First-principles data

r2SCAN predicts that Na₂LiRhH₆ (P3̄m1, #164) ((0001) biaxial strain, ε∥ = +1.6%, ε⊥ = 0) has a wavenumber of the lowest-lying optical phonon at the Brillouin zone centre (negative if imaginary) of 92.16 cm⁻¹.
MACE-MPA-0 (machine-learned potential) predicts that HfSi₂GeSe₈ (Cmm2, #35) has a wavenumber of the lowest-lying optical phonon at the Brillouin zone centre (negative if imaginary) of -102.9 cm⁻¹.
r2SCAN predicts that Ti₃Sb (Pm3̄n, #223) has a wavenumber of the lowest-lying optical phonon at the Brillouin zone centre (negative if imaginary) of 98.83 cm⁻¹.
rVV10 predicts that TiPt₂Se₅Te (Cm, #8) has a wavenumber of the lowest-lying optical phonon at the Brillouin zone centre (negative if imaginary) of 36.55 cm⁻¹.
SevenNet-l3i5 (machine-learned potential) predicts that Ta₂Nb₂Pt (Cm, #8) has a wavenumber of the lowest-lying optical phonon at the Brillouin zone centre (negative if imaginary) of 85.29 cm⁻¹.
SevenNet-0 (machine-learned potential) predicts that ScMnCo₄ (F4̄3m, #216) has a wavenumber of the lowest-lying optical phonon at the Brillouin zone centre (negative if imaginary) of 107.2 cm⁻¹.
PET-MAD-S 1.6 (machine-learned potential) predicts that beryllium selenide (P4₂/mnm, #136) (uniaxial strain ∥ [001]: +1%) has a wavenumber of the lowest-lying optical phonon at the Brillouin zone centre (negative if imaginary) of 48.62 cm⁻¹, a direction-averaged lattice contribution to the thermal conductivity at 300 K of 39.02 W/(m K), a lattice thermal conductivity perpendicular to the c axis at 300 K of 32.35 W/(m K), a c-axis phonon thermal conductivity κph at T = 300 K of 52.38 W/(m K) and a mean κ_lat of the monoisotopic crystal at T = 300 K of 52.19 W/(m K).
r2SCAN+D3(BJ) gives TlGaSSe (R3m, #160) a wavenumber of the lowest-lying optical phonon at the Brillouin zone centre (negative if imaginary) of 19.45 cm⁻¹.
PBEsol gives SbNO (P4̄, #81) a wavenumber of the lowest-lying optical phonon at the Brillouin zone centre (negative if imaginary) of -25.70 cm⁻¹.
PET-OMat-S (machine-learned potential) predicts that YTaB₄ (P6/mmm, #191) has a wavenumber of the lowest-lying optical phonon at the Brillouin zone centre (negative if imaginary) of 165.6 cm⁻¹.
PBEsol gives AgInSnS₄ (I4̄, #82) a wavenumber of the lowest-lying optical phonon at the Brillouin zone centre (negative if imaginary) of 52.18 cm⁻¹.
PET-MAD-S 1.6 (machine-learned potential) predicts that CaAuAs (P6̄m2, #187) (+4.5% axial strain along [11̄00] at fixed cross-section) has a wavenumber of the lowest-lying optical phonon at the Brillouin zone centre (negative if imaginary) of 53.95 cm⁻¹.
r2SCAN gives In₂SnS (I4̄2d, #122) (biaxial ε∥ = +0.75%, (001) plane) a wavenumber of the lowest-lying optical phonon at the Brillouin zone centre (negative if imaginary) of 43.00 cm⁻¹.
MACE-MPA-0 (machine-learned potential) predicts that La₂PdZnAs₂O₂ (P4̄m2, #115) (biaxial ε∥ = +1.6%, (110) plane) has a wavenumber of the lowest-lying optical phonon at the Brillouin zone centre (negative if imaginary) of 46.67 cm⁻¹.
PET-OMAD-S (machine-learned potential) predicts that TaW₄ (R3̄m, #166) (biaxial ε∥ = +2%, (112̄0) plane) has a wavenumber of the lowest-lying optical phonon at the Brillouin zone centre (negative if imaginary) of 144.5 cm⁻¹.
SevenNet-0 (machine-learned potential) predicts that CdHgZn₂O₄ (R3m, #160) has a wavenumber of the lowest-lying optical phonon at the Brillouin zone centre (negative if imaginary) of 14.08 cm⁻¹.